Simulation summary

crystal	symmetry	system	theory	remark	substitution energy E$_{sub}$ [eV]
tetragonal Hf$_{4}$ZnGa	P4/mcc	$\mathrm{Tl_{Ga}}$, 1 in every 4 substituted	hybrid DFT (HSE06)	-	1.8
monoclinic AgZnGaS$_{3}$	Cm	$\mathrm{P_{S}}$ (next to 1 Ag, 1 Ga and 2 Zn), 1 in every 18 substituted	DFT (r2SCAN)	-	2.0
orthorhombic PtPd$_{5}$GeSi$_{2}$	Amm2	$\mathrm{Cd_{Pd}}$ (site 3 of 3), 1 in every 20 substituted	optPBE-vdW	doubtful: it includes the strain energy of another functional's geometry	1.1
tetragonal Ni$_{2}$B	I4/mcm	$\mathrm{Sc_{Ni}}$, 1 in every 16 substituted	r2SCAN+rVV10	-	-0.1
wurtz-stannite Cu$_{2}$HgSiS$_{4}$	-	$\mathrm{Pt_{Hg}}$, 1 in every 4 substituted	r2SCAN+D3(BJ)-ATM+SOC	doubtful: it includes the strain energy of another functional's geometry	1.2
Ba2ScZrO6	Fm-3m	C substituting for O, 1 in 18	SevenNet-0 (machine-learned potential)	-	2.8
hexagonal PdCu$_{6}$Zn	P$\bar{6}$m2	$\mathrm{Sn_{Zn}}$, 1 in every 6 substituted	hybrid DFT (HSE06)	-	0.1
orthorhombic AgGaO$_{2}$	Pna2$_{1}$	$\mathrm{Al_{Ga}}$, 1 in every 8 substituted	DFT (PBEsol)	-	-2.8
monoclinic KCu$_{3}$Se$_{2}$	C2/m	$\mathrm{Ni_{Cu}}$ (9-fold site), 1 in every 18 substituted	PET-OMat-S (machine-learned potential)	-	0.4
tetragonal AuAg$_{2}$In	I$\bar{4}$m2	$\mathrm{Hg_{In}}$, 1 in every 8 substituted	DFT (PBEsol)	-	0.3
tetragonal HfCu$_{2}$Si$_{2}$	I4/mmm	$\mathrm{Pb_{Si}}$, 1 in every 10 substituted	DFT (PBEsol)	-	2.8
Sc4O	Pm-3m	Hf substituting for Sc (12-fold site), 1 in 32	MS-B86bl	doubtful: it includes the strain energy of another functional's geometry	-0.1
rhombohedral HfNi$_{4}$Al$_{3}$	R$\bar{3}$m	$\mathrm{Cd_{Al}}$ (8-fold site), 1 in every 12 substituted	SOGGA	-	1.4
cubic Ta$_{3}$Ru	Pm$\bar{3}$n	$\mathrm{Fe_{Ru}}$, 1 in every 8 substituted	DFT (r2SCAN)	-	1.5
hexagonal Pt$_{2}$Ni$_{12}$Ge$_{7}$	P$\bar{6}$	$\mathrm{In_{Ge}}$ (site 1 of 3), 1 in every 14 substituted	DFT (PBEsol)	-	1.4
monoclinic SrPdIn$_{4}$	P2$_{1}$/m	$\mathrm{La_{Sr}}$, 1 in every 4 substituted	PET-OMat-S (machine-learned potential)	-	-0.5
MnCo3Al2	P4/mmm	Hg substituting for Al, 1 in 8	PET-OMat-S (machine-learned potential)	-	3.0
cubic SrCu$_{4}$Sn	F$\bar{4}$3m	$\mathrm{Ag_{Cu}}$, 1 in every 16 substituted	MACE-MPA-0 (machine-learned potential)	-	0.0
rhombohedral SnGe$_{4}$Se$_{2}$Te$_{3}$	R3m	$\mathrm{Bi_{Se}}$ (site 1 of 2), 1 in every 8 substituted	PET-MAD-S 1.6 (machine-learned potential)	-	1.2
Mn2FeAl3	P4/mmm	Pb substituting for Al (13-fold site), 1 in 12	SevenNet-l3i5 (machine-learned potential)	-	2.5
rutile PbO$_{2}$	-	$\mathrm{Ta_{Pb}}$, 1 in every 8 substituted	DFT (PBEsol)	-	-7.1
trigonal Zr$_{6}$RuBi$_{2}$	P31m	$\mathrm{Sc_{Zr}}$ (13-fold site), 1 in every 18 substituted	PET-OMAD-S (machine-learned potential)	-	-0.2
cubic Ni$_{4}$AgIn	F$\bar{4}$3m	$\mathrm{Co_{Ni}}$, 1 in every 16 substituted	optB88-vdW	doubtful: it includes the strain energy of another functional's geometry	0.4
calcium titanate-type MgAl$_{2}$O$_{4}$	-	$\mathrm{Mn_{Mg}}$, 1 in every 6 substituted	hybrid DFT (HSE06)	doubtful: two programs disagree under PBEsol	2.0
tetragonal Zn$_{2}$SnSe$_{4}$	I$\bar{4}$2m	$\mathrm{Sb_{Sn}}$, 1 in every 5 substituted	vdW-DF2	doubtful: it includes the strain energy of another functional's geometry	1.0
GaAlAsSb	R3m	Pb substituting for Ga (next to 4 As), 1 in 8	DFT (LDA)	doubtful: it includes the strain energy of another functional's geometry	1.2
orthorhombic B$_{3}$P$_{2}$As	Pmm2	$\mathrm{Si_{B}}$ (site 2 of 4), 1 in every 12 substituted	MACE-MPA-0+D3(BJ) (machine-learned potential)	-	1.2
δ-SrSiO$_{3}$	-	$\mathrm{Ba_{Sr}}$ (site 3 of 3), 1 in every 6 substituted	mBEEF	doubtful: it includes the strain energy of another functional's geometry	-0.1
hexagonal SrCu	P6$_{3}$/mmc	$\mathrm{Zn_{Cu}}$ (site 2 of 2), 1 in every 16 substituted	rev-vdW-DF2	doubtful: it includes the strain energy of another functional's geometry	-0.2
monoclinic ScPdGa$_{4}$	P2$_{1}$/m	$\mathrm{Pb_{Ga}}$ (10-fold site), 1 in every 16 substituted	DFT (PBEsol)	-	0.8
CdZn3O4	P21	As substituting for O (site 1 of 4), 1 in 16	MS-PBEl	doubtful: it includes the strain energy of another functional's geometry	4.7
rhombohedral HgZn$_{5}$Te$_{6}$	R3	$\mathrm{As_{Te}}$ (site 2 of 4), 1 in every 12 substituted	PBEsol+D3	-	1.0